Within DFT-r2SCAN, an O atom (bonded to 1 In and 2 Zn at 1.87 to 2.05 Å) in amorphous InGaZnO4 of low density (4.75 g/cm³) (defect-free, quenched sample 2) (remark: such values missed their lab check; a learned potential made the glass) is found to have a ¹⁷O NMR quadrupolar coupling parameter C_Q of 6.26 MHz and a quadrupolar asymmetry parameter η_Q of 0.27.